Simulation summary

Calculations on the Fe-Pd-In compound FePd₉In₂ (#123) with DFT (r2SCAN) yield a theoretical band gap of 0.00 eV. Calculations on the Y-Mg-Co compound YMg₁₄Co (#6) with DFT (r2SCAN) yield a formation enthalpy of 0.05 eV per atom. With DFT (r2SCAN), we obtain for the Nb-Ru-Ga compound NbRu₃Ga₂ (#123) a resistivity × MFP, worst axis of 16.8 ×10⁻¹⁶ Ω m². With DFT (r2SCAN), we obtain for the Zr-Nb-Mn compound ZrNbMn₂ (#123) a volume-normalized absorption cross section of a small nanosphere in water (400–700 nm) of 15 μm²/μm³ and a volume-normalized absorption cross section of a small nanosphere in water (700–1350 nm) of 5.9 μm²/μm³. Measurements on Ag (Fm-3m) find a bulk modulus of 101 GPa. With DFT (r2SCAN), we obtain for hcp Ag a bulk modulus K of 103 GPa. With DFT (r2SCAN), we obtain for the Ca-Ni-Ga compound Ca₂Ni₃Ga₄ (#69) a reflectance at a wavelength of 450 nm of 53 %, a reflectance at a wavelength of 550 nm of 63 %, a reflectance at a wavelength of 633 nm of 66 % and a reflectance at a wavelength of 650 nm of 66 %. Calculations on CaYFe₂O₆ (calcium yttrium iron oxide) (#31) with r2SCAN+U yield a bulk modulus K of 168 GPa. With DFT (r2SCAN), we obtain for MgNi₂Ge (magnesium nickel germanide) (#194) an electron occupation of the 3d subshell per nickel atom of 9.0, an occupied Ni 3d band center relative to the Fermi level of -1.90 eV, an electron occupation of the 4s subshell per germanium atom of 1.6, an occupied Ge 4s band center relative to the Fermi level of -9.46 eV, an electron occupation of the 4p subshell per germanium atom of 3.4 and an occupied Ge 4p band center relative to the Fermi level of -4.02 eV. With r2SCAN+rVV10, we obtain for NaYSn₂Br₈ (sodium yttrium tin bromide) (#10) an average partial charge on sodium by Bader partitioning of 0.88 e, an average partial charge on yttrium by Bader partitioning of 2.09 e, an average partial charge on tin by Bader partitioning of 1.23 e and an average partial charge on bromine by Bader partitioning of -0.68 e. Calculations on BaSrMnSe₃ (barium strontium manganese selenide) (#62) with r2SCAN+rVV10 yield a formation enthalpy of -1.90 eV per atom. Calculations on CH₃EuO₇S (#78) with r2SCAN+rVV10 shifted to the HSE06 gap yield a n⊥c (λ = 589 nm) of 1.88 and a RI at 589 nm (along c) of 1.82. With DFT (r2SCAN), we obtain for Y₂RhSi₂ (yttrium rhodium silicide) (#12) a rhodium electric field gradient (Vzz) of 4.68 ×10²¹ V/m² and an asymmetry parameter η of the Rh EFG tensor of 0.72. Calculations on RbTl₂Np₃O₁₂ (rubidium thallium neptunium oxide) (#166) with DFT (r2SCAN) yield a volume per atom of 17.9 Å³/atom. With DFT (r2SCAN), we obtain for the Sc-Ni-Cu compound Sc₃NiCu₂ (#65) a minimum Sc–Ni interatomic distance of 2.73 angstrom and a minimum Sc–Cu interatomic distance of 2.77 angstrom. Calculations on HoY₂N₃ (holmium yttrium nitride) (#164) with DFT (r2SCAN) (remark: 4f levels left out) yield a theoretical minimum direct band gap of 0.93 eV. With DFT (r2SCAN), we obtain for Nd₂(C₂O₄)(HPO₃)₂·4H₂O (#2) an average partial charge on neodymium by Bader partitioning of 2.36 e, an average partial charge on hydrogen by Bader partitioning of 0.39 e, an average partial charge on carbon by Bader partitioning of 1.76 e, an average partial charge on phosphorus by Bader partitioning of 3.67 e and an average partial charge on oxygen by Bader partitioning of -1.39 e. With DFT (r2SCAN), we obtain for the Y-Rh-Ir compound Y₃Rh₂Ir (#123) an electron occupation of the 4d subshell per yttrium atom of 2.0, an occupied Y 4d band center relative to the Fermi level of -2.65 eV, an electron occupation of the 4d subshell per rhodium atom of 8.4, an occupied Rh 4d band center relative to the Fermi level of -2.42 eV, an electron occupation of the 5d subshell per iridium atom of 8.1 and an occupied Ir 5d band center relative to the Fermi level of -2.63 eV. Calculations on Ti₃Nb₂MoB₄ (titanium niobium molybdenum boride) (#38) with DFT (r2SCAN) yield a mean ε2 over 800–2500 nm (interband only, no Drude term) of 31. Calculations on V2Rh3Si (Cmmm) with DFT (r2SCAN) yield an electron occupation of the 3d subshell per vanadium atom of 3.8, an occupied V 3d band center relative to the Fermi level of -2.05 eV, an electron occupation of the 4d subshell per rhodium atom of 8.3, an occupied Rh 4d band center relative to the Fermi level of -3.45 eV, an electron occupation of the 3p subshell per silicon atom of 2.8 and an occupied Si 3p band center relative to the Fermi level of -5.05 eV. Calculations on the V-Fe-Rh-Ga compound VFeRhGa (#216) with DFT (r2SCAN) yield an average QTAIM atomic volume of V of 9.8 Å³, an average QTAIM atomic volume of Fe of 12.3 Å³, an average QTAIM atomic volume of Rh of 17.5 Å³ and an average QTAIM atomic volume of Ga of 12.3 Å³. Calculations on the Nb-Rh-Ir compound NbRh₂Ir (#123) with DFT (r2SCAN) (remark: metallic, and in good metals electrons carry most of the heat) yield a B/G ratio of 1.66, a longitudinal wave speed cL of 6.18 km s⁻¹, a S-wave velocity VS of 3.57 km s⁻¹, an average acoustic velocity of 3.97 km s⁻¹, a ΘD of 483 K and a minimum lattice thermal conductivity κ_min of 1.2 W/m·K. Calculations on CsK₃Cu₂P₂ (cesium potassium copper phosphide) (#6) with r2SCAN+rVV10 yield an electron occupation of the 3p subshell per phosphorus atom of 4.6 and a phosphorus 3p band centre (filled states only, valence band top at zero) of -1.69 eV. With r2SCAN+U+rVV10, we obtain for Ni(NH3)2Br2 (C2/m) a ΔE_hull of 0.0 meV/atom and a calculated density of 3.25 g/cc. Calculations on AgAu₂CaIn₃Y₂ (#38) with DFT (r2SCAN) yield a bulk modulus K of 77 GPa. Calculations on PdPtCuIn (I-4m2) with DFT (r2SCAN) yield a minimum Pd–Cu interatomic distance of 2.74 angstrom, a minimum Pd–In interatomic distance of 2.74 angstrom and a minimum Pt–Cu interatomic distance of 2.74 angstrom. With DFT (r2SCAN), we obtain for the Cr-Fe-Pt compound CrFe₂Pt₈ (#12) a plasma frequency of 3.39 eV, a root-mean-square Fermi velocity of 3.07 ×10⁵ m/s, a ρ0 × λ of 15.1 ×10⁻¹⁶ Ω m², a min. plasma freq. of 3.17 eV, a maximum plasma frequency of 3.55 eV and an electrical resistivity times electron mean free path (ρ·λ) for transport along the best axis of 12.9 ×10⁻¹⁶ Ω m². Calculations on the La-Ru-Pt compound La₄RuPt (#15) with DFT (r2SCAN) yield a ruthenium electric field gradient (Vzz) of -19.6 ×10²¹ V/m², an asymmetry parameter η of the Ru EFG tensor of 0.55, a magnitude of e²qQ/h at the Ru site of 218 MHz and a highest nuclear quadrupole resonance frequency of ruthenium of 62.2 MHz. With DFT (r2SCAN), we obtain for Sc (#225) an electronic density of states at the Fermi level N(EF) of 0.97 per eV per atom. With r2SCAN+U, we obtain for Ba₂YNpO₆ (barium yttrium neptunium oxide) (#12) a volume per atom of 16.4 Å³/atom. With DFT (r2SCAN), we obtain for the V-Al compound V₅Al₂ (#12) a stiffness coefficient c11 of 226 GPa, a stiffness coefficient c12 of 105 GPa, a stiffness coefficient c13 of 83.0 GPa, a stiffness coefficient c22 of 175 GPa, a stiffness coefficient c23 of 102 GPa and a stiffness coefficient c33 of 214 GPa. Calculations on Sc4RhIr (C2/c) with DFT (r2SCAN) yield an electron occupation of the 3d subshell per scandium atom of 1.8, an occupied Sc 3d band center relative to the Fermi level of -2.12 eV, an electron occupation of the 4d subshell per rhodium atom of 8.4, an occupied Rh 4d band center relative to the Fermi level of -3.10 eV, an electron occupation of the 5d subshell per iridium atom of 8.1 and an occupied Ir 5d band center relative to the Fermi level of -3.09 eV. Calculations on RuOsTe4 (P2/m) with r2SCAN+SOC yield an energy separation of the spin-split valence bands of 0.00 meV, an α (VB spin splitting) of 0.00 eV Å, a conduction-electron spin splitting of 0.00 meV and a conduction-band spin-splitting coefficient α of 0.00 eV Å.